First-principles data

compound	symmetry	theory	magnetization M [μB per atom]
BaNi	Cmcm	DFT (r2SCAN)	0.00
Rb4NaNp3Se8	R-3m	r2SCAN+rVV10	0.62
Rh2Pd5Pt5	C2/m	DFT (r2SCAN)	0.54
V3(PO4)2	P2_1/c	r2SCAN+U	0.00